| formula | system | method | Ni 4s share of the extra electron's orbital in the fragmented anion [%] | Ni 3d share of the extra electron's orbital in the fragmented anion [%] | share of the extra electron's orbital in the fragmented anion that lies outside the free atoms' occupied shells [%] | root-mean-square radius of the extra electron's orbital in the fragmented anion [Å] |
|---|---|---|---|---|---|---|
| gaseous Ni(PH3) | name: (phosphine)nickel | ωB97M-V//ωB97X-D3(BJ) | 51 | 40 | 5 | 2.0 |